DFT results

With GGA-PBEsol, we obtain for lanthanum- and chlorine-doped TiO2 anatase (2 La in place of titanium and 2 Cl in place of oxygen in 8 formula units) (lowest arrangement found, stress-free, space group P-1, the ideal anatase cell's axes a ≤ b, single domain at 0 K and fixed strain) (remark: the same calculation in r2SCAN+rVV10 missed its lab check; the anatase cell is probably only metastable; the anatase cell is partly reconstructed) a lowest principal static permittivity of 12.7, a middle principal static permittivity of 16.2 and a highest principal static permittivity of 24.4.
Calculations on wurtzite AlN with Ti on 8.33% of the cation sites and C on 8.33% of the anion sites (stress-free, one quasi-random Al44Ti4C4N44 cell) with r2SCAN+rVV10 yield a mean Bader charge of Al of 2.49 e, a mean Bader charge of Ti of 1.94 e, a mean Bader charge of N of -2.44 e and a mean Bader charge of C of -2.51 e.
With r2SCAN+rVV10, we obtain for tBuOH adsorbed on β-Si3N4(0001) with 6.0 NH2 and 6.0 NH per nm² (coverage 0.67 per nm², intact) a shortest hydrogen bond (O-H···N, from the adsorbate's H to the acceptor) of 1.79 Å and a largest change in O-H bond length on adsorption of 0.035 Å.
Calculations on SiH2Cl2 adsorbed on the clean NiAl(110) surface (coverage 1.08 per nm², intact) with rev-vdW-DF2 (remark: the same calculation in r2SCAN+rVV10 missed its lab check; partly dissociated, with a bond stretched by over 18%) yield an adsorption energy (negative if bound) of -1.04 eV.
With ωB97X-D3(BJ), we obtain for gaseous NbF5(CO)⁺ (doublet, rearranged, cation of: carbonylpentafluoroniobium) a shortest Nb-F distance of 1.788 Å and a Nb-C distance of 3.516 Å.
With PBE0-D3(BJ)//ωB97X-D3(BJ), we obtain for the gas-phase reaction Si(CH3)3(NHSi(CH3)3) + HOSiH2OSiH2OH → Si(CH3)3(OSiH2OSiH2OH) + Si(CH3)3(NH2) (path: proton relay through the neighboring OH; second reactant: a molecular model of a pair of neighbouring silanols; surface modeled: silica) (remark: not checked against measurements; the direct proton transfer may be lower; part of the path wasn't followed, so the barrier may be higher) an activation enthalpy at 298 K (from separated reactants, singlet path) of 50.4 kJ/mol.
Calculations on the removal of one surface atom as Al(g) on initially unpassivated aluminum (110) surface with fluorine adsorbed to an areal density of 17.8 atoms/nm² (0.90 nm² cell) with r2SCAN+rVV10 (remark: not checked against measurements; a rebuilt layer, which a real surface needn't reach; an upper bound) yield a removal energy (at the easiest site found, with any ligands taken from the surface) of 4.24 eV.
Calculations on AlH3* → AlH2* + H* on Al/Rh-terminated RhAl(110) with harmonic transition-state theory on optB88-vdW//rev-vdW-DF2 (remark: the same calculation in rev-vdW-DF2 missed its lab check on barriers) yield a log10 of the forward rate constant in s⁻¹ (200 °C) of 12.8, a log10 of the forward rate constant in s⁻¹ (300 °C) of 12.9, a log10 of the forward rate constant in s⁻¹ (400 °C) of 12.9, a log10 of the backward rate constant in s⁻¹ (300 °C, per site at unit coverages) of 12.2 and a log10 of the reaction probability per collision from the gas (300 °C) of 0.0.
With HSE06 hybrid DFT, we obtain for a Li dopant on a Mo site in 2H-MoS2 (remark: a lower state may be missing) a lowest stable charge of -2 e.
With transition-state theory on ωB97M-V//r2SCAN+rVV10, we obtain for the ligand transfer F* + BCl3 → Cl* + BFCl2, which hands Cl to a top Ga atom (originally bonded to 5 F) on GaF3(01-12) at its fivefold site (2.01 nm² cell) (remark: r2SCAN+rVV10 missed its lab check on barriers; a lower path may exist; the products lie above the transition state; the saddle may be that of another motion) a log10 of the rate constant of crossing the barrier in s⁻¹ (from the adsorbed state, 150 °C) of 11.3, a log10 of the rate constant of crossing the barrier in s⁻¹ (from the adsorbed state, 250 °C) of 11.7 and a log10 of the rate constant of crossing the barrier in s⁻¹ (from the adsorbed state, 350 °C) of 11.9.
Calculations on an O atom (bonded to 2 In and 2 Zn; 2.92 Å from the defect) at an O vacancy holding two H (charge +2; as one H on metal and a hydroxyl; the missing O was bonded to 1 In and 3 Zn; nearest metals Zn at 1.8 Å, In at 2.0 Å, Zn at 2.4 Å, Zn at 2.4 Å and In at 3.6 Å) in In-Ga-Zn oxide (amorphous, 5:1:6 metal atomic ratio) with HSE06 on r2SCAN geometries (remark: such values missed their lab check; a learned potential made the glass; includes a lasting rearrangement of the glass; the sign means little, as η is near 1) yield a quadrupole coupling C_Q of ¹⁷O of 1.46 MHz.
Calculations on the gas-phase dissociative electron attachment e⁻ + MeNO2 → NO2⁻ + CH3 (parent molecule: nitromethane) with PBE0-D3(BJ)//ωB97X-D3(BJ) (remark: not checked against measurements) yield a thermochemical threshold energy at 0 K of 0.44 eV.
Calculations on an O atom (of a hydroxyl; neighbours Ga at 1.85 Å (which has 4 O), Ga at 1.88 Å (4 O); H at 1.028 Å; 1.03 Å from the defect) at interstitial H (charge +1; as a hydroxyl; nearest metals Ga at 2.4 Å, Ga at 2.5 Å, Ga at 2.5 Å, Zn at 2.6 Å and Zn at 2.7 Å) in a-GaZnO (Ga:Zn = 1:1) with r2SCAN ΔSCF (remark: a learned potential made the glass; without the cell's charged background, about 0.2 eV higher per unit of positive charge) yield a core-level O 1s binding-energy shift (relative to its element's mean in the defect-free film) of 1.99 eV.
With ωB97M-V//ωB97X-D3(BJ), we obtain for gaseous SiF3(NEt2) (name: (diethylamino)trifluorosilane) (remark: the ion is at best metastable) a Si 3p share of the extra electron's orbital in the relaxed anion of 36 %, a Si 3s share of the extra electron's orbital in the relaxed anion of 28 %, a F 2p share of the extra electron's orbital in the relaxed anion of 17 %, a N 2p share of the extra electron's orbital in the relaxed anion of 5 %, a share of the extra electron's orbital in the relaxed anion that lies outside the free atoms' occupied shells of 9 % and a root-mean-square radius of the extra electron's orbital in the relaxed anion of 1.9 Å.
With PBE0-D3(BJ)//ωB97X-D3(BJ), we obtain for gaseous SiHBrI (name: bromoiodosilyl radical) (remark: not checked against measurements) a vertical ionization energy of 8.43 eV, a vertical electron affinity of 1.69 eV, an adiabatic electron affinity of 2.56 eV and an anion vertical detachment energy of 3.14 eV.
With r2SCAN-D4//ωB97X-D3(BJ), we obtain for the gas-phase ion-pair formation e⁻ + CH3C≡CH → CH3CC⁺ (rearranged) + H⁻ + e⁻ (parent molecule: propyne) (remark: not checked against measurements) a thermochemical threshold energy at 0 K of 13.63 eV.